First-principles data

Crystal	System	Method	Remark	Result
Al₂SiO₅/GaN(0001)	N atom (bonded to 1 Si at 1.70 Å and 3 Ga at 2.02 to 2.08 Å; bonded to the added Si; 1.5 Å into the GaN from the interface at the Ga face (0001) of GaN) at a Ga dangling bond (backed by three N) with Si in place of the Ga (charge +2; 1.4 Å into the GaN from the interface at the Ga face (0001) of GaN) in a stack	HSE06 ΔSCF	atoms' shifts narrowly missed their lab check; one small model of the interface	core-level N 1s binding-energy shift (relative to the mean line inside the GaN without the defect) 1.78 eV
(2×1)-reconstructed Si(100) surface with each dimer atom capped by one F	N atom (in C2H8NSi; bonded to 2 C and Si) of reacted SiH3(NMe2) (split into C2H8FNSi (with F from the slab, with no bond to the surface) and H (on Si)), surface coverage 0.85 nm⁻²	r2SCAN ΔSCF on r2SCAN+rVV10 geometries	not checked against measurements; other products may be lower	core-level N 1s binding-energy shift (relative to N bonded to 2 C and Si in gaseous SiH3(NMe2)) 0.02 eV; initial-state part of the N 1s shift (relative to N bonded to 2 C and Si in gaseous SiH3(NMe2)) 1.23 eV; final-state (screening) part of the N 1s shift (relative to N bonded to 2 C and Si in gaseous SiH3(NMe2)) -1.21 eV
β-Si₃N₄	vacancy–Hf complex (V_N–Hf_Si), charge -1, on the N site with 3 Si at 1.73 Å, atom: N with 2 Si at 1.68 to 1.69 Å and 1 Hf at 2.05 Å, 2.1 Å from the defect	r2SCAN ΔSCF	such values missed their lab check	core-level N 1s binding-energy shift (relative to the same site in the perfect crystal) -1.51 eV; core-level N 1s binding-energy shift (relative to the mean over N's sites in the perfect crystal) -1.41 eV; initial-state part of the N 1s shift (relative to the same site in the perfect crystal) -1.28 eV; final-state (screening) part of the N 1s shift (relative to the same site in the perfect crystal) -0.23 eV
W(110) with half a monolayer of O adsorbed at three-fold hollows in a (2×1) pattern	N atom (in H3N2; bonded to 2 H and N, and to W of the surface) of the adsorbed product of the step N2H4 → NHNH2* + H* (N2H4 dissociates at a bond to H), surface coverage 0.88 nm⁻²	RPBE ΔSCF on r2SCAN+rVV10 geometries	not checked against measurements; the product may have lower forms	core-level N 1s binding-energy shift (relative to N bonded to 2 H and N in gaseous N2H4, after adding the adsorbate-free surface's work function) -0.25 eV
bare α-Al2O3(0001)	N atom (in C8H24N4Ta; bonded to 2 C and Ta; one of 2 alike) of reacted Ta(NMe2)5 (split into C8H24N4Ta (on Al and O) and C2H6N (on Al)), coverage 0.73 per nm²	r2SCAN ΔSCF on r2SCAN+rVV10 geometries	not checked against measurements; other products may be lower	core-level N 1s binding-energy shift (relative to N bonded to 2 C and Ta in gaseous Ta(NMe2)5, a mean over 5 such atoms) 0.96 eV; initial-state part of the N 1s shift (relative to N bonded to 2 C and Ta in gaseous Ta(NMe2)5, a mean over 5 such atoms) 1.85 eV; final-state (screening) part of the N 1s shift (relative to N bonded to 2 C and Ta in gaseous Ta(NMe2)5, a mean over 5 such atoms) -0.89 eV
bare monoclinic HfO2(-111)	N atom (bonded to 2 N, and to Hf of the surface) of intact adsorbed benzotriazole, coverage 0.76 per nm²	HSE06 ΔSCF on r2SCAN+rVV10 geometries	not checked against measurements; at best metastable, as a reacted form is lower; less sure, as electrons probably drifted into a level that the hole pulls down	core-level N 1s binding-energy shift (relative to N bonded to 2 N in gaseous benzotriazole) 0.93 eV
bare AlN(10-10) surface	N atom (in H3N2; bonded to 2 H and N, and to Al of the surface; donating an H bond to N) of the adsorbed product of the step N2H4 → NHNH2* + H* (N2H4 dissociates at a bond to H), surface coverage 1.08 nm⁻²	PBEsol ΔSCF on r2SCAN+rVV10 geometries	not checked against measurements; the product may have lower forms	core-level N 1s binding-energy shift (relative to N bonded to 2 H and N in gaseous N2H4) -0.22 eV
hexagonal La₂O₃(0001) hydroxylated to 10.0 OH groups/nm²	N atom (in C8H24N4Ta; bonded to 2 C and Ta; accepting an H bond from O; one of 4 alike) of the adsorbed product of the step O-H* + Ta(NMe2)5 → O-Ta(NMe2)4* + HNMe2, surface coverage 0.83 nm⁻²	PBEsol ΔSCF on r2SCAN+rVV10 geometries	not checked against measurements; one of several forms of this termination; the surface is metastable, as it has a lower form; the product may have lower forms; a little less sure, as it converged slowly	core-level N 1s binding-energy shift (relative to N bonded to 2 C and Ta in gaseous Ta(NMe2)5, a mean over 5 such atoms) -1.66 eV